DFT results

G0W0+BSE predicts that tetragonal Sr2HfTiO6 (P4/mmm) (at 5 gigapascals) has a spectral reflectance at 589 nm of 14.32 % and a 589 nm refractive index of 2.217.

PBEsol gives rhombohedral Sb2Te3 (antimony telluride) (R-3c) a spectral reflectance at 589 nm of 68.95 %, a 589 nm refractive index of 3.599, an extinction coefficient κ (λ = 589 nm) of 5.022, a 193 nm refractive index of 1.011 and an extinction coefficient κ (λ = 193 nm) of 1.690. Experiment gives Sb2Te3 (trigonal, R-3m) a refractive index of 9.

r²SCAN gives orthorhombic Cu2ZnSnS4 (CZTS) (Ama2) (+2.4% strain along [100], no Poisson relaxation) a spectral reflectance at 589 nm of 22.23 %, a 589 nm refractive index of 2.619, an extinction coefficient κ (λ = 589 nm) of 0.611, a 193 nm refractive index of 2.475 and an extinction coefficient κ (λ = 193 nm) of 1.798. As measured, unstrained Cu2ZnSnS4 (I-4) has a refractive index of 1.912 (at 193.7 nm, 300 K, spectroscopic ellipsometry).

PBEsol gives orthorhombic MoRu5 (Cmmm) a spectral reflectance at 589 nm of 71.26 %, a 589 nm refractive index of 3.670 and a 193 nm refractive index of 0.749.

r2SCANh predicts that tetragonal Ba3In2O6 (I4/mmm) has a spectral reflectance at 589 nm of 12.32 %, a 589 nm refractive index of 2.082, an extinction coefficient κ (λ = 589 nm) of 0.000, a 193 nm refractive index of 2.362 and an extinction coefficient κ (λ = 193 nm) of 0.441.

OFR2 gives cubic Hf3NbAl12 (Im-3m) (using the Ti3NbAl12 cell parameters) a spectral reflectance at 589 nm of 49.86 %, a 589 nm refractive index of 2.473, an extinction coefficient κ (λ = 589 nm) of 2.769, a 193 nm refractive index of 1.223 and an extinction coefficient κ (λ = 193 nm) of 2.902.

r²SCAN predicts that orthorhombic Hf2ZrTi3Ge2Si (Amm2) (using the ZrNb2Ti3Ge2Si cell parameters) has a spectral reflectance at 589 nm of 54.77 %, a 589 nm refractive index of 2.876, an extinction coefficient κ (λ = 589 nm) of 3.227, a 193 nm refractive index of 2.345 and an extinction coefficient κ (λ = 193 nm) of 1.864.

PBEsol predicts that Al4GaN4As (I-4m2) (+1.5% uniaxial strain along [001]) (remark: doubtful) has a spectral reflectance at 589 nm of 7.349 %, a 589 nm refractive index of 1.706 and an extinction coefficient κ (λ = 589 nm) of 0.206.

r²SCAN predicts that tetragonal Ti7Ru (I4/mmm) has a spectral reflectance at 589 nm of 56.85 %, a 589 nm refractive index of 3.310, an extinction coefficient κ (λ = 589 nm) of 3.479, a 193 nm refractive index of 0.947 and an extinction coefficient κ (λ = 193 nm) of 1.924.

r2SCAN-L predicts that normal spinel magnesium aluminate has a spectral reflectance at 589 nm of 6.976 %, a 589 nm refractive index of 1.718, an extinction coefficient κ (λ = 589 nm) of 0.000, a 193 nm refractive index of 1.963 and an extinction coefficient κ (λ = 193 nm) of 0.167. Measurements on it find a refractive index of 1.719 (spinel, ceramic, at 546 nm).

r²SCAN gives cubic ScHfGa4 (F-43m) a spectral reflectance at 589 nm of 61.05 %, a 589 nm refractive index of 4.706, an extinction coefficient κ (λ = 589 nm) of 3.971, a 193 nm refractive index of 0.996 and an extinction coefficient κ (λ = 193 nm) of 2.794.

r²SCAN predicts that tetragonal Al4N2AsSb (P-4m2) (remark: doubtful) has a spectral reflectance at 589 nm of 15.05 % and a 589 nm refractive index of 1.250.

TM predicts that tetragonal TiNi4Al5 (P4/mmm) has a spectral reflectance at 589 nm of 48.93 %, a 589 nm refractive index of 2.410, an extinction coefficient κ (λ = 589 nm) of 2.692, a 193 nm refractive index of 1.636 and an extinction coefficient κ (λ = 193 nm) of 2.302.

HSE06 predicts that rhombohedral KNaLiAg3P2 (R3m) (using the KNaLiAu3P2 cell parameters) (remark: doubtful) has a spectral reflectance at 589 nm of 33.15 % and an extinction coefficient κ (λ = 589 nm) of 0.819.

HSE06+BSE gives monoclinic Ca2Si3O8 (C2/m) ((001) in-plane biaxial strain of +1%, no out-of-plane cell relaxation) a spectral reflectance at 589 nm of 8.677 % and a 589 nm refractive index of 1.835.

PBEsol gives tetragonal Au2ZnSnS4 (I-42m) (using the Ag2ZnSnS4 cell parameters) a spectral reflectance at 589 nm of 25.36 %, a 589 nm refractive index of 2.817, an extinction coefficient κ (λ = 589 nm) of 0.727, a 193 nm refractive index of 2.148 and an extinction coefficient κ (λ = 193 nm) of 1.761.

rev-vdW-DF2 gives monoclinic TiSn3SSe7 (Pm) ((001) in-plane biaxial strain of -2.4%, no out-of-plane cell relaxation) a spectral reflectance at 589 nm of 38.64 %, a 589 nm refractive index of 3.614, an extinction coefficient κ (λ = 589 nm) of 1.507, a 193 nm refractive index of 1.219 and an extinction coefficient κ (λ = 193 nm) of 2.393.

PBEsol predicts that CaCu2ZrS4 (I222) (at 3 GPa) has a spectral reflectance at 589 nm of 33.88 %, a 589 nm refractive index of 3.416, an extinction coefficient κ (λ = 589 nm) of 1.080, a 193 nm refractive index of 1.569 and an extinction coefficient κ (λ = 193 nm) of 1.828.

PBEsol predicts that Sr4GeSeI2 (P2/m) has a spectral reflectance at 589 nm of 28.37 %, a 589 nm refractive index of 2.742, an extinction coefficient κ (λ = 589 nm) of 1.145, a 193 nm refractive index of 1.865 and an extinction coefficient κ (λ = 193 nm) of 1.560.

r2SCAN-L predicts that cubic UNi4Zn (F-43m) has a spectral reflectance at 589 nm of 59.48 %, a 589 nm refractive index of 3.514, an extinction coefficient κ (λ = 589 nm) of 3.784, a 193 nm refractive index of 1.271 and an extinction coefficient κ (λ = 193 nm) of 2.471.

r²SCAN gives tetragonal Nb4Fe5Ge (P4/mmm) a spectral reflectance at 589 nm of 54.21 %, a 589 nm refractive index of 3.428, an extinction coefficient κ (λ = 589 nm) of 3.215, a 193 nm refractive index of 1.167 and an extinction coefficient κ (λ = 193 nm) of 2.627.

r²SCAN predicts that AgCu2S2O10 (C2/m) (-2% uniaxial strain along [010]) has a spectral reflectance at 589 nm of 12.50 %, a 589 nm refractive index of 1.093, an extinction coefficient κ (λ = 589 nm) of 0.785, a 193 nm refractive index of 1.773 and an extinction coefficient κ (λ = 193 nm) of 0.115.

SCAN gives monoclinic Pd4Au5 (C2/m) a spectral reflectance at 589 nm of 62.91 %, a 193 nm refractive index of 1.494 and an extinction coefficient κ (λ = 193 nm) of 1.514.

r²SCAN gives Mo4NiGaC2 (P-6m2) a spectral reflectance at 589 nm of 56.96 %, a 589 nm refractive index of 3.663, a 193 nm refractive index of 2.038 and an extinction coefficient κ (λ = 193 nm) of 2.319.